Computed values

Within PET-OMAD-S (machine-learned potential), an In<sub>Bi</sub><sup>0</sup> center in CuIn<sub>2</sub>Bi<sub>2</sub> (C2/c, #15) (pure-element reservoirs, 30-atom supercell) is found to have an energy of formation of -0.08 eV.